{"formula": "cubic Tl3VSe4", "sg": "I-43m", "case": "+4.5% equibiaxial strain in (111)", "xc": "mBJ", "calculated energy band gap [eV]": 1.68}
{"formula": "tetragonal LaAgF4", "sg": "P4/mmm", "xc": "hybrid DFT (HSE06)", "calculated energy band gap [eV]": 4.83}
{"formula": "cubic NaCuS", "sg": "F-43m", "xc": "hybrid DFT (HSE06)", "calculated energy band gap [eV]": 1.58}
{"formula": "rhombohedral ordered Mg0.5Hg0.5S", "sg": "R-3m", "xc": "hybrid DFT (HSE06)", "calculated energy band gap [eV]": 2.63}
{"formula": "trigonal Na2BaO2", "sg": "P-3m1", "xc": "vdW-DF-cx", "calculated energy band gap [eV]": 2.76}
{"formula": "orthorhombic RuGa2", "sg": "Fddd", "xc": "hybrid DFT (HSE06)", "calculated energy band gap [eV]": 0.61, "measured": "optical gap 0.85 eV (298 K)"}
{"formula": "trigonal Nb3W2Mo4", "sg": "P-3m1", "xc": "HSE12", "calculated energy band gap [eV]": 0.00}
{"formula": "NaIn2ClBr2", "sg": "I4/mmm", "xc": "evGW@r²SCAN", "calculated energy band gap [eV]": 3.12}